Crystal & Symmetry & Case & Functional & Remark & Mean electron effective mass [electron masses] \\
\hline
ordered Ge$_{0.125}$Si$_{0.875}$C & P3m1 & under uniaxial strain of +1% in the [0001] direction & r2SCAN+rVV10 & - & 0.35 \\
aluminum zinc indium oxide (AlZnInO$_4$) & R3m & fixed ScZnInO$_4$ cell & PBE & - & 0.20 \\
InGaSeTe & P3m1 & shear strain of +5.4% between the [11-20] and [1-100] directions & PBE+D3(BJ) & doubtful: the gap is so narrow that the bands may be inverted & 0.07 \\
ordered WS0.5Se0.5Te & P3m1, trigonal & (0001) plane strained biaxially by -1.5% & GLLB-SC & - & 0.55 \\